Simulation summary

* K2ZnSb(SH)S3 (P-1): DD-r2SCANH with spin-orbit coupling calculated E_gap 4.51 eV
* trigonal Mg2O9Ta2V2 (P-3c1, No. 165): HSE06 calculated E_gap 2.66 eV
* orthorhombic FI6Nb3 (Cmce, No. 64): HSE06 calculated E_gap 0.94 eV
* monoclinic Al2GaLiN2O2 (P2_1, No. 4): HSE06 calculated E_gap 4.80 eV